formula & space group & case & theory & remark & result \\
\hline
α-aluminium oxide & - & zirconium at the aluminum position complexed with chlorine at the oxygen position (Zr_{Al}–Cl_{O}), charge 0, spin 1, about C1 symmetry, nucleus: Al with 6 O at 1.82 to 2.00 Å, 3.72 Å from the atom with the most spin & HSE06 & the ground state is unsure & ²⁷Al nuclear quadrupole coupling constant (NQCC) -3.91 MHz; asymmetry parameter of the electric-field-gradient (EFG) tensor 0.79; net unpaired spin inside the atomic Voronoi polyhedron 0.004 electrons; local s-channel spin population (PAW-sphere projection) 0.002 electrons; p contribution to the site's PAW-sphere spin magnetisation 0.002 electrons; d contribution to the site's PAW-sphere spin magnetisation 0.001 electrons \\
bare (111)-oriented copper surface & - & C atom (bonded to H and 2 C; one of 2 alike) of intact adsorbed InCp, 1.14 nm⁻² coverage & r²SCAN on r²SCAN+rVV10 geometries & - & ground-state Bader charge of C -0.17 e; final-state Bader charge of C, including the core-hole charge -1.27 e; adsorbate's uptake of Bader electrons in response to core ionisation (overstates the charge transfer) 0.60 \\
hexagonal lanthanum(III) oxide & P-3m1 & germanium at the lanthanum position (Ge_{La}), charge 0, spin 1/2, about C3v symmetry, nucleus: La with 7 O at 2.39 to 2.74 Å, 5.78 Å from the atom with the most spin, mean of 3 alike & HSE06 & this charge is never the stable one & net unpaired spin inside the atomic Voronoi polyhedron 0.001 electrons \\
the aqueous conversion of [Pb(H3SiO4)(OH)(H2O)2] (seesaw, singlet, ligand bound by 1 O, protonated at O ×3) to [Pb(H3SiO4)(OH)(H2O)] (trigonal pyramidal, singlet, ligand bound by 1 O, protonated at O ×3) & - & balanced by liquid water; ligand, in any protonation state: silicate & r²SCAN-D4/SMD//B3LYP-D4 with no outer waters & not checked against measurements & ΔG° at 25 °C -2.8 kJ/mol \\
Mg-substituted rocksalt SrO (1 Mg_Sr per 16-f.u. cell) & - & SG R3m, relaxed to stress = 0, apc ≤ bpc ≤ cpc, 1 domain, 0 K, const. strain & LDA & not checked against measurements & c-axis large-signal dielectric constant κ for a ±1 MV/cm field swing 17.9; induced dipole moment per unit volume at 1 MV/cm along +c or −c, whichever is dielectrically stiffer 1.47 μC/cm2; stored energy density at 1 MV/cm along c (stiffer field polarity) 0.73 J/cm³; induced polarization P_ind at E = 1 MV/cm (along c, softer polarity) 1.53 μC/cm2; stored energy density W at E = 1 MV/cm (E ∥ c, softer sense) 0.77 J/cm³ \\
adsorbed CH3CH2OH on Ru(0001) with preadsorbed CH2CHCH2 at 2.9 per nm² & - & cell cross-section 1.02 nm^2 & rev-vdW-DF2 & - & longest intra-adsorbate C-H bond length 1.11 Å; length of the C–C bond in the adsorbed state 1.51 Å; C-O bond length of the adsorbed species 1.45 Å; O-H bond length of the adsorbed species 0.99 Å \\
hexagonal molybdenum monophosphide (MoP) & P-6m2 & manganese at the phosphorus position (Mn_{P}), element-rich limits at μi = μi(pure element) or where a vacancy formation energy reaches zero, other compounds neglected & optB86b-vdW on r²SCAN geometries & not checked against measurements & solution energy of Mn under Mo-rich conditions, relative to bulk Mn 1.86 eV; solution energy of Mn under P-rich conditions, relative to bulk Mn 3.23 eV \\
reaction Ta(NH3)Cp(CO)* → Ta(NH3)(Cp)* + CO* on N-terminated ε-TaN(10-11) & - & - & rev-vdW-DF2 & - & length of the breaking Ta-C bond in the transition state 3.25 Å; modulus of the imaginary harmonic frequency of the transition structure on a rigid slab 72 cm^-1; net Bader charge on the adsorbate in the activated complex -0.84 e; zero-point energy correction to the forward activation energy 0.00 eV \\
aqueous cleavage of the Si-H bond of SiH(CH3)2-H (a cluster model of hydrogen-rich SiC or SiCO) by HF & - & adduct-free direct pathway, 1 M etchant, 3 added explicit waters & ωB97M-V/SMD//B3LYP-D4 & this method missed its lab check & in vacuo electronic energy contribution to the free energy of activation at 25 °C 109.1 kJ/mol; continuum solvation contribution to the Gibbs energy of activation at 25 °C -47.8 kJ/mol; zero-point correction to the Gibbs free energy barrier at 25 °C -1.2 kJ/mol; thermal enthalpy term in the activation free energy at 25 °C -1.0 kJ/mol; -TΔS term in the Gibbs free energy barrier at 25 °C 48.0 kJ/mol \\
short-circuited Ru(0001)/ZrO2(111)/Ru(0001) capacitor with a polar Pca2_1 film & - & 6 cation planes thick, hcp Ru strained to fit the film, abrupt single-domain model, polarization counted from cubic fluorite, with 1/2 O added for each outermost cation at its top interface, at the top electrode & PBEsol with a finer k-mesh on r²SCAN+rVV10 geometries & the same calculation in r2SCAN+rVV10 missed its lab check; includes any change in the interface's bonding & electron barrier change ΔΦn upon polarization switching (away from the electrode minus toward it) -0.10 eV \\
gaseous InMe3(NHMe2) & - & name: (dimethylamine)trimethylindium & binary-encounter-Bethe (BEB) theory on G0W0 levels//ωB97X-D3(BJ) & not checked against measurements & total cross section for ionization by electron impact at 70 eV 23.9 Å²; total cross section for ionization by electron impact at 100 eV 23.2 Å²; total cross section for ionization by electron impact at 200 eV 18.4 Å²; total cross section for ionization by electron impact at 500 eV 10.9 Å²; total cross section for ionization by electron impact at 1000 eV 6.64 Å² \\
cubic nickel (Ni) & Fm-3m & free-standing (100) slab, 0.52 nm thick,, number of atomic layers: 3, T: 300 K, transport axis: [011] & RPBE on rescaled PBEsol geometries & not checked against measurements & G_ball/W (ΔEF = -0.2 eV) 11.1 G₀/nm; G_ball/W (ΔEF = -0.1 eV) 10.9 G₀/nm; G_ball/W (ΔEF = +0.1 eV) 11.0 G₀/nm; G_ball/W (ΔEF = +0.2 eV) 9.59 G₀/nm \\